Calculated properties

previously adsorbate-free (110) face of rutile-structure TiO₂ in which 2 fluorine atoms take the place of each of 2.6 oxygen atoms per nm², surface unit cell of 1.15 nm²
functional: HSE06//r²SCAN+rVV10
remark: sensitive to the slab's thickness
highest occupied energy level in the top half of the slab with respect to vacuum: -9.37 eV
CBM of the slab's upper half vs. vacuum: -5.59 eV

B4 ZnO, Au atom occupying a Zn lattice site (Au_Zn), q = -1
functional: r2SCAN meta-GGA
average net Bader charge of 3 zinc atoms at a distance of 3.4 Å from the defect centre: 1.27 e
average net Bader charge of 2 zinc atoms at a distance of 3.5 Å from the defect centre: 1.28 e
average net Bader charge of 2 zinc atoms at a distance of 3.8 Å from the defect centre: 1.27 e
Zn Bader charge (one atom, 3.9 Å from the defect center): 1.27 e

argutite (GeO₂), S atom occupying an O lattice site (S_O), charge q = 0, n_def = 1×10²⁰ cm⁻³
functional: PBEsol (partly with r²SCAN force constants) + T-matrix and Boltzmann transport
remark: the same calculation in r2SCAN missed its lab check
lattice thermal conductivity perpendicular to the c axis at room temperature: 29.5 W m-1 K-1
phonon thermal conductivity parallel to the c-axis at room temperature: 49.4 W m-1 K-1

a 5-atom In cluster on bare tetragonal W2N(001), of the β-Mo2N type, lowest form found, unreacted with the surface
functional: DFT (PBEsol)
remark: the same calculation in r2SCAN+rVV10 missed its lab check; the surface is metastable, as it has a lower form
cluster binding energy per atom vs. separated adatoms on the surface (positive = bound): -0.01 eV
binding energy of one atom to the rest of the adsorbed cluster, relative to an isolated adatom (positive if bound): 0.02 eV
cluster binding energy per atom with respect to atoms in vacuum (> 0 if bound): 3.50 eV
energy to split into supported clusters of 3 and 2 atoms: 0.39 eV

interstitial H near the orthorhombic Hf₀.₅Zr₀.₅O₂(100)/amorphous SiO₂ interface, 4.1 Å into the orthorhombic Hf0.5Zr0.5O2 from interface 2, bonded to 1 O at charge +1, bonded to 1 Hf + 2 Zr at charge -1, Fermi level at the VBM of orthorhombic Hf0.5Zr0.5O2, against H2 molecules
functional: HSE06 hybrid DFT
remark: one site in one model; the H stays a proton, with its electrons on the stack's own atoms; not checked against measurements
defect formation energy in charge state 0: 2.55 eV

H-terminated Si(111) (one H per surface Si atom), reaction Si-H* + SiCl4 → Si-SiCl3* + HCl (ligand exchange on a hydrogen-ended surface), 1.15 nm² surface cell
functional: HSE06-D3(BJ)//r²SCAN+rVV10
remark: not checked against measurements
adsorption energy E_ads of the reactant (negative = exothermic): -0.41 eV
reaction energy with reactants and products at infinite separation: 0.24 eV
ΔE_rxn (separated reactants → separated products, best site found): 0.18 eV
net energy change for adsorption plus surface reaction, starting from separated reactants and excluding product desorption: 0.01 eV
desorption energy of the gaseous byproduct: 0.23 eV

adatom of silicon on the Si-terminated (011) facet of IrSi in the MnP structure, unreconstructed, termination with the lowest surface energy
functional: DFT (PBEsol)
remark: the same calculation in r2SCAN missed its lab check on pure metals' adatoms; the perfect crystal would probably distort at 0 K; the crystal distorts easily, so it may depend on the cell; may not be converged with the cell's size
sum of formation and migration energies for diffusion along [100], stoichiometric composition at 300 °C: 2.18 eV
activation energy Q for diffusion transverse to [100], formation plus migration, at exact stoichiometry and 300 °C: 1.25 eV

a-As₂Se₃, reaction As-Se + H2O → As-OH + H-Se of one molecule with one As-Se bond, attack at the As of one AsSe3 unit, 2.43 Å bond taken as typical, leaving Se shared by 2 As with a bridging angle of 98°
functional: r²SCAN+rVV10
remark: a learned potential made the glass
zero-point contribution to the precursor-state energy (referenced to the gas-phase molecule and pristine glass): 0.06 eV
ΔE_ZPE at the TS (vs. free gas + empty glass): -0.09 eV
ΔE_ZPE for the reaction (starting from the free gas and the empty glass): -0.02 eV

crystalline InGaZnO₄ (R3m) at a substitutional W doping level of 1.4×10²¹/cm³ (Zn-site fraction 11.1%), crystalline, separate Ga and Zn layers, periodic dopants (q = 0, site sym. m), undoped r2SCAN cell, w/o SOC
functional: TASK on r²SCAN geometries
remark: not checked against measurements
EV(doped) − EV(undoped) with the host cores aligned: -0.223 eV
spectral weight PKm(k) of the valence band edge state: 62 %
W share of the VB edge: 0.4 %
VB edge exchange splitting (minority spin minus majority spin): 0.007 eV
doping-induced conduction band edge shift (aligned at the host cores): -0.158 eV
CBM spectral weight: 99 %

amorphous In-Ga-Zn-O (In:Ga:Zn = 3:1:1), In atom (bonded to 5 O; 3.52 Å from the defect) at an O vacancy (charge +2; the missing O was bonded to 3 In; nearest metals In at 2.6 Å, In at 2.6 Å, In at 2.7 Å, In at 3.1 Å and In at 3.5 Å)
functional: r2SCAN meta-GGA
remark: such values missed their lab check, which had only other elements; a learned potential made the glass
nuclear quadrupole interaction constant C_Q(¹¹⁵In): -168 MHz
electric field gradient asymmetry parameter: 0.86

GaN (wurtzite), Gd content 8.33% of cation sites, (0001) film, -3% biaxial strain, Ga₄₄Gd₄N₄₈ SQS cell, homogeneous polarization switching via the h-BN-like structure
functional: DFT-LDA
half of the polarisation reversal 2P_s along the c-axis: 143.3 μC cm⁻²

reaction Rh(acac)* + H* → Rh* + Hacac* on Rh(211), Hacac: acetylacetone (enol), acac: acetylacetonate
functional: rev-vdW-DF2
remark: this method missed its lab check; the saddle is only one stage's, and another may be higher; DFT didn't follow the whole path
activation energy Ea (reference: reactants adsorbed separately): 1.02 eV